1. one Pt atom on free-standing pristine monolayer 1H-MoS2, at 2% biaxial tension, at its adsorption site: r²SCAN+rVV10 electrons lost by Pt according to Bader charge analysis 0.09 e, Hirshfeld spin population of Pt, N↑ − N↓ 0.00 μ_B, net magnetic moment (spin) 0 μ_B, r_min(Pt–S) 2.29 Å, r_min(Pt–Mo) 2.68 Å
2. CoSn-type PbRh: r²SCAN (remark: not checked against measurements; the lattice has imaginary phonons at 295 K in one or more functionals) Fermi surface area (both spin channels included) 19.6 Å⁻², mean Fermi velocity v_F 8.42 ×10⁵ m/s, DOS at E_F 0.324 states/(eV atom)
3. amorphous Si3N4 with 4.3 NH2 and 4.3 NH per nm², reaction Mo(CO)6 → Mo(CO)5* + CO at a full inhibitor layer of butyltrihydroxysilane (bound by Si(nBu)(OH)3 + NH2* → SiC4H11O3* + NH3; 3.4 per nm²), 1.16 nm² cell, gas at 10 Pa: transition-state theory on rev-vdW-DF2//r²SCAN+rVV10 (remark: not checked against measurements; from a constrained structure, not a true saddle; its edge-sharing tetrahedra may be unusually reactive; one patch of a glass that a learned potential made; the final products' energy is unknown; the slab has a lower form; with estimated vibrations) log10 of the net rate per site in s⁻¹ at 150 °C, ignoring competing reactions -49.6, log10 of the net rate per site in s⁻¹ at 250 °C, ignoring competing reactions -40.2, log10 of the net rate per site in s⁻¹ at 350 °C, ignoring competing reactions -33.8
4. amorphous SiO2 with 4.1 OH per nm², reaction O-H* + HfCpCl3 → O-Hf(C5H5)Cl2* + HCl (HfCpCl3 = trichloro(cyclopentadienyl)hafnium), 1.45 nm² cell: r²SCAN+rVV10 (remark: not checked against measurements; one patch of a glass that a learned potential made; the slab has a lower form) reaction energy to the adsorbed products, relative to the separated reactants -0.78 eV, energy of the separated products relative to the separated reactants -0.43 eV, by-product desorption energy 0.35 eV